First-principles data

zirconium nickel silicide (Zr2Ni2Si3) (C2/m)
functional: DFT (r2SCAN)
modulus of rigidity: 77 GPa
elastic modulus: 195 GPa

Sb(0001) on Al2O3(0001) (corundum type)
functional: r2SCAN+rVV10
interlayer distance at the interface: 2.65 angstrom

Fm-3m Li2S(110) on I-42d CuInS2(110)
functional: r2SCAN+rVV10
work of separation (WoS): 1.19 J m-2
minimum atom–atom distance between film and substrate: 2.35 angstrom
interface dipole: -1.12 eV

AlCd/SiO2
functional: DFT (r2SCAN)
remark: a learned potential made the glass
effective work function: 3.99 eV
Φ_m,vac (separated metal slab): 4.06 eV
unrelaxed W_sep: 0.461 J m-2